Simulation summary

DFT-PBE run on Co3Ni2Si10 [Immm, orthorhombic], -3% (100) biaxial strain (remark: doubtful: the k-mesh, or the interpolation on it, may be too coarse) finished: density of states within about 0.4 eV of the Fermi level = 0.215 states/eV per atom
PET-OMat-S (machine-learned potential) run on Cu3PSb [P3m1], at 2 GPa finished: volume = 16 Å³ per atom